Calculated properties

celestine (strontium sulfate) in #62 was studied in HSE06+D3, where its electronic dielectric constant equals 2.63.
strontium thiogallate (SrGa2S4) in #70 was studied in revPBE+D3, where its electronic dielectric constant equals 5.37.